DFT results

[r2SCAN shifted to the HSE06 gap] Np2O2Se (#164): theoretical offset of the absorption onset above the band gap = 0.04 eV, lowest photon energy with direct absorption coefficient α_dir ≥ 10 μm⁻¹ = 2.17 eV, direct absorption coefficient at 589 nm = 7.2 per μm, ideal PCE at 0.5 μm absorber thickness (direct transitions only) = 22.0 %
[r2SCAN shifted to the HSE06 gap] OsNaO2F2 (#14): theoretical offset of the absorption onset above the band gap = 0.12 eV, lowest photon energy with direct absorption coefficient α_dir ≥ 10 μm⁻¹ = 2.23 eV, direct absorption coefficient at 589 nm = 0.00 per μm, ideal PCE at 0.5 μm absorber thickness (direct transitions only) = 18.7 %
[r2SCAN+rVV10 shifted to the HSE06 gap] BGSe (BaGa4Se7) (#31): theoretical offset of the absorption onset above the band gap = 0.25 eV, lowest photon energy with direct absorption coefficient α_dir ≥ 10 μm⁻¹ = 3.32 eV, direct absorption coefficient at 589 nm = 0.00 per μm, ideal PCE at 0.5 μm absorber thickness (direct transitions only) = 4.8 %
[r2SCAN shifted to the HSE06 gap] TaU2Na3N6 (#12): theoretical offset of the absorption onset above the band gap = 0.34 eV, lowest photon energy with direct absorption coefficient α_dir ≥ 10 μm⁻¹ = 3.97 eV, direct absorption coefficient at 589 nm = 0.00 per μm, ideal PCE at 0.5 μm absorber thickness (direct transitions only) = 9.7 %
[r2SCAN shifted to the HSE06 gap] NaMg4P3 (R-3m): theoretical offset of the absorption onset above the band gap = 0.50 eV, lowest photon energy with direct absorption coefficient α_dir ≥ 10 μm⁻¹ = 3.38 eV, direct absorption coefficient at 589 nm = 0.00 per μm, ideal PCE at 0.5 μm absorber thickness (direct transitions only) = 10.1 %
[r2SCAN+U shifted to the HSE06 gap] Li5Mn3O8 (P1): theoretical offset of the absorption onset above the band gap = 0.34 eV, lowest photon energy with direct absorption coefficient α_dir ≥ 10 μm⁻¹ = 4.33 eV, direct absorption coefficient at 589 nm = 0.00 per μm, ideal PCE at 0.5 μm absorber thickness (direct transitions only) = 5.2 %
[r2SCAN shifted to the HSE06 gap] Be2CeBa2P4 (#12): theoretical offset of the absorption onset above the band gap = 0.46 eV, lowest photon energy with direct absorption coefficient α_dir ≥ 10 μm⁻¹ = 1.60 eV, direct absorption coefficient at 589 nm = 24 per μm, ideal PCE at 0.5 μm absorber thickness (direct transitions only) = 20.1 %
[r2SCAN+rVV10 shifted to the HSE06 gap] IrBiF8 (#11): theoretical offset of the absorption onset above the band gap = 0.45 eV, lowest photon energy with direct absorption coefficient α_dir ≥ 10 μm⁻¹ = 4.51 eV, direct absorption coefficient at 589 nm = 0.12 per μm, ideal PCE at 0.5 μm absorber thickness (direct transitions only) = 7.2 %
[r2SCAN+rVV10 shifted to the HSE06 gap] SnLiNaAs2 (#12): theoretical offset of the absorption onset above the band gap = 0.04 eV, lowest photon energy with direct absorption coefficient α_dir ≥ 10 μm⁻¹ = 2.13 eV, direct absorption coefficient at 589 nm = 9.1 per μm, ideal PCE at 0.5 μm absorber thickness (direct transitions only) = 15.2 %
[r2SCAN shifted to the HSE06 gap] AgInNpS4 (Imma): theoretical offset of the absorption onset above the band gap = 0.28 eV, lowest photon energy with direct absorption coefficient α_dir ≥ 10 μm⁻¹ = 3.03 eV, direct absorption coefficient at 589 nm = 0.00 per μm, ideal PCE at 0.5 μm absorber thickness (direct transitions only) = 14.1 %
[r2SCAN+rVV10 shifted to the HSE06 gap] Si2TeSe3 (#8): theoretical offset of the absorption onset above the band gap = 0.68 eV, lowest photon energy with direct absorption coefficient α_dir ≥ 10 μm⁻¹ = 3.46 eV, direct absorption coefficient at 589 nm = 0.00 per μm, ideal PCE at 0.5 μm absorber thickness (direct transitions only) = 6.9 %
[r2SCAN+U+rVV10 shifted to the HSE06 gap] Mn3CuBr8 (#12): theoretical offset of the absorption onset above the band gap = 0.31 eV, lowest photon energy with direct absorption coefficient α_dir ≥ 10 μm⁻¹ = 2.27 eV, direct absorption coefficient at 589 nm = 4.3 per μm, ideal PCE at 0.5 μm absorber thickness (direct transitions only) = 25.2 %
[r2SCAN+rVV10 shifted to the HSE06 gap] C6H12MnN8O4 (#2): theoretical offset of the absorption onset above the band gap = 0.10 eV, lowest photon energy with direct absorption coefficient α_dir ≥ 10 μm⁻¹ = 2.25 eV, direct absorption coefficient at 589 nm = 0.00 per μm, ideal PCE at 0.5 μm absorber thickness (direct transitions only) = 14.7 %
[r2SCAN shifted to the HSE06 gap] OsSi4As4 (#1): theoretical offset of the absorption onset above the band gap = 0.40 eV, lowest photon energy with direct absorption coefficient α_dir ≥ 10 μm⁻¹ = 2.73 eV, direct absorption coefficient at 589 nm = 0.00 per μm, ideal PCE at 0.5 μm absorber thickness (direct transitions only) = 12.1 %
[r2SCAN+rVV10 shifted to the HSE06 gap] Tl3Ca2TaS6 (C2/m): theoretical offset of the absorption onset above the band gap = 0.43 eV, lowest photon energy with direct absorption coefficient α_dir ≥ 10 μm⁻¹ = 2.21 eV, direct absorption coefficient at 589 nm = 7.0 per μm, ideal PCE at 0.5 μm absorber thickness (direct transitions only) = 20.1 %
[r2SCAN+U shifted to the HSE06 gap] SrLaMnFeO6 (Cm): theoretical offset of the absorption onset above the band gap = 0.67 eV, lowest photon energy with direct absorption coefficient α_dir ≥ 10 μm⁻¹ = 3.22 eV, direct absorption coefficient at 589 nm = 0.00 per μm, ideal PCE at 0.5 μm absorber thickness (direct transitions only) = 2.2 %
[r2SCAN shifted to the HSE06 gap] CrAlIn2Se6 (#15): theoretical offset of the absorption onset above the band gap = 0.18 eV, lowest photon energy with direct absorption coefficient α_dir ≥ 10 μm⁻¹ = 1.99 eV, direct absorption coefficient at 589 nm = 11 per μm, ideal PCE at 0.5 μm absorber thickness (direct transitions only) = 27.2 %
[r2SCAN+rVV10 shifted to the HSE06 gap] Rb3OBr (#62): theoretical offset of the absorption onset above the band gap = 0.29 eV, lowest photon energy with direct absorption coefficient α_dir ≥ 10 μm⁻¹ = 4.19 eV, direct absorption coefficient at 589 nm = 0.00 per μm, ideal PCE at 0.5 μm absorber thickness (direct transitions only) = 8.0 %
[r2SCAN+rVV10 shifted to the HSE06 gap] Dy5C2Br9 (#14) (remark: 4f levels left out): theoretical offset of the absorption onset above the band gap = 0.45 eV, lowest photon energy with direct absorption coefficient α_dir ≥ 10 μm⁻¹ = 2.86 eV, direct absorption coefficient at 589 nm = 1.1 per μm, ideal PCE at 0.5 μm absorber thickness (direct transitions only) = 15.3 %
[r2SCAN+rVV10 shifted to the HSE06 gap] ZnIn2TeS3 (P1): theoretical offset of the absorption onset above the band gap = 0.13 eV, lowest photon energy with direct absorption coefficient α_dir ≥ 10 μm⁻¹ = 3.08 eV, direct absorption coefficient at 589 nm = 0.82 per μm, ideal PCE at 0.5 μm absorber thickness (direct transitions only) = 18.3 %
[r2SCAN shifted to the HSE06 gap] WSrON2 (#26): theoretical offset of the absorption onset above the band gap = 1.01 eV, lowest photon energy with direct absorption coefficient α_dir ≥ 10 μm⁻¹ = 2.54 eV, direct absorption coefficient at 589 nm = 0.32 per μm, ideal PCE at 0.5 μm absorber thickness (direct transitions only) = 9.2 %
[r2SCAN+rVV10 shifted to the HSE06 gap] C10H10N4O2 (#2): theoretical offset of the absorption onset above the band gap = 0.04 eV, lowest photon energy with direct absorption coefficient α_dir ≥ 10 μm⁻¹ = 3.27 eV, direct absorption coefficient at 589 nm = 0.00 per μm, ideal PCE at 0.5 μm absorber thickness (direct transitions only) = 2.6 %
[r2SCAN shifted to the HSE06 gap] La2Cd2SbPO2 (P4mm): theoretical offset of the absorption onset above the band gap = 0.48 eV, lowest photon energy with direct absorption coefficient α_dir ≥ 10 μm⁻¹ = 2.49 eV, direct absorption coefficient at 589 nm = 1.7 per μm, ideal PCE at 0.5 μm absorber thickness (direct transitions only) = 22.8 %
[r2SCAN+U shifted to the HSE06 gap] MnY2SbO7 (#74): theoretical offset of the absorption onset above the band gap = 0.75 eV, lowest photon energy with direct absorption coefficient α_dir ≥ 10 μm⁻¹ = 3.98 eV, direct absorption coefficient at 589 nm = 0.027 per μm, ideal PCE at 0.5 μm absorber thickness (direct transitions only) = 7.8 %